| formula | space group | system | functional | computed energy band gap [eV] | measured |
|---|---|---|---|---|---|
| Ni₂InGa₂ | - | thin film exposing the (10-10) face, ~11 Å thick, indexed on the ordered crystal's axes, outermost Ga replaced by Pb | DFT-HSE06 | 0.00 | - |
| monoclinic W₃Mo₄ | C2/m | (110) surface, 12.9 Å slab | DFT-r2SCAN | 0.00 | - |
| SrTeF6 | C2/m | (010) surface, 9.5 Å film | DFT-HSE06 | 4.47 | - |
| PtGe2 | Fm-3m | (110) surface, 10.6 Å film | DFT-HSE06 | 0.00 | bulk PtGe2 (Pnnm): band gap 0 eV (metallic, no gap) |